Calculated properties

single Sb atom on freestanding 1H-WSe2 monolayer with two adjacent Se column vacancies (four Se atoms missing), where it lands
functional: r²SCAN+rVV10
net Bader charge of Sb: 0.05 e
Hirshfeld moment on Sb: 0.24 μB
total spin moment of the cell: 1 μB
shortest antimony–tungsten distance: 2.74 Å

one Sb atom on suspended single-layer h-BN with a 21.8° tilt GB made of 5-7 rings, B-B bonded, where it lands from above
functional: r²SCAN+rVV10
net Bader charge of Sb: 0.10 e
Hirshfeld moment on Sb: 0.86 μB
total spin moment of the cell: 1 μB
shortest antimony–boron distance: 2.27 Å

Ru (P63/mmc, #194), Sb substituting for Ru at the (10-12) coherent twin boundary
functional: r²SCAN
net Bader charge on Sb at the tighter of the fault-plane sites: 0.45 e
shortest Sb–neighbor bond length on the tighter site in the fault plane: 2.593 Å
Bader charge of Sb far from the fault: 0.42 e
Sb nearest-neighbour distance far from the fault plane: 2.707 Å
relaxation volume at a bulk-like site far from the fault plane: 5.8 Å3

Ga1 N1 (P63mc, #186), substitutional Sb on the N site at the (10-10) IDB*, charge 0
functional: r²SCAN
Bader charge of Sb at the site nearest the fault plane: -0.76 e
shortest interatomic distance from Sb at the site adjacent to the fault plane (closest site): 2.353 Å
Bader charge of Sb far from the fault: -0.70 e
Sb nearest-neighbour distance far from the fault plane: 2.366 Å
relaxation volume at a bulk-like site far from the fault plane: 24.5 Å3

one Sb atom on free-standing monolayer 1H-MoS2 with one S vacancy in the upper face, where it lands from above
functional: r²SCAN+rVV10
net Bader charge of Sb: 0.19 e
Hirshfeld moment on Sb: 0.21 μB
total spin moment of the cell: 1 μB
shortest antimony–molybdenum distance: 2.77 Å

an extra Sb atom in organosilicate glass (SiCOH) with two methyl groups to three Si, charge 0, mean over cells' lowest sites
functional: r²SCAN
remark: the glass is a bond-switching model
net Bader charge of Sb: 0.43 e
total spin moment of the cell: 1 μB

ZnO (P63mc), Sb on O's site at the prismatic stacking fault on (11-20), with a shift of 1/2[1-101], charge -1
functional: r²SCAN
Bader charge of Sb at the site nearest the fault plane: -0.67 e
shortest interatomic distance from Sb at the site adjacent to the fault plane (closest site): 2.465 Å
Bader charge of Sb far from the fault: -0.67 e
Sb nearest-neighbour distance far from the fault plane: 2.441 Å